Simulation summary

* ZrNi₄Ag (space group No. 216), biaxially strained by -1.2% in the (001) plane: MVS density of states within about 0.2 eV of the Fermi energy 0.671 states/eV per atom